Simulation summary

Task: estimate the r2SCAN result for a Zr-on-Nb substitution in Au2Nb (P6/mmm, no. 191) (1/9 substitution).
Answer: density of states within about 0.4 eV of the Fermi level 0.330 states/eV per atom

Q: What does r2SCAN give for the (11-20) surface of Ba2TlPCl2 (P-6m2) (8.9 Å film)?
A: The ionization potential is 2.85 eV.

Task: estimate the r2SCAN result for Zn3RhCa3 (P-1, no. 2).
Answer: density of states within about 0.4 eV of the Fermi level 0.563 states/eV per atom

Task: estimate the PBEsol+SOC result for a Sc-on-Ti substitution in pyrochlore Ti2Gd2O7 (1/8 substitution) (remark: doubtful).
Answer: net spin moment of the cell 54.64 μB, largest spin moment on one atom 6.728 μB and largest orbital moment on one atom, in size 0.016 μB

Q: What does HSEsol give for a S-on-Se substitution (4-fold site) in AgRbSe3 (C2/c, no. 15) (1/18 substitution)?
A: The theoretical widest gap near the Fermi level is 1.258 eV and the theoretical gap between filled and empty levels is 1.258 eV.

Task: estimate the r2SCAN result for the (010) surface of Ga3Al2As4Sb (Cm) (6.1 Å film).
Answer: electron affinity 4.83 eV

Task: estimate the SCAN+rVV10 result for a Mg-on-In substitution (site 3 of 4) in In3AsSb2 (P-4m2, no. 115) (1/12 substitution) (remark: doubtful: it includes the strain energy of another functional's geometry).
Answer: substitution energy -0.06 eV

Q: What does r2SCAN give for Ta6CN5 (Amm2, no. 38)?
A: The energy of formation is -1.23 eV per atom.

Task: estimate the PBEsol result for PtPd2Te3Se3 (P3m1) (remark: without LO-TO splitting).
Answer: top optical phonon 204 cm⁻¹

Task: estimate the PBEsol result for the (0001) surface of SrHg3 (P63/mmc) (7.6 Å film).
Answer: surface energy 0.58 J/m²

Task: estimate the HSE06 result for a Ta-on-Sc substitution in 2H-CuScO2 (1/8 substitution) (remark: doubtful: it includes the strain energy of another functional's geometry).
Answer: substitution energy 4.45 eV

Q: What does BEEF-vdW give for the SnPd8As2 (100) surface (P-1, no. 2) (13.4 Å thin film)?
A: The density of states within about 0.2 eV of the Fermi level is 0.438 states/eV per atom.

Task: estimate the PBEsol result for Ti6CSb2 (Fm-3m, no. 225) (remark: without LO-TO splitting).
Answer: top optical phonon 596 cm⁻¹

Task: estimate the TM result for Al substituting for Pt in PtIn2 (Fm-3m) (1 in 8) (remark: doubtful: it includes the strain energy of another functional's geometry).
Answer: substitution energy 1.76 eV

Task: estimate the LAK result for a neutral Na-on-As antisite defect (next to 4 Li and 2 Na) in Li3NaCs2As2 (Pm, no. 6) (32-atom simulation cell, with respect to the elemental phases) (remark: doubtful: it includes the strain energy of another functional's geometry).
Answer: defect formation energy 4.08 eV

Q: What does BEEF-vdW give for ZrSnTe10 (Amm2) (remark: doubtful: it includes the strain energy of another functional's geometry)?
A: The energy of formation is -0.18 eV per atom.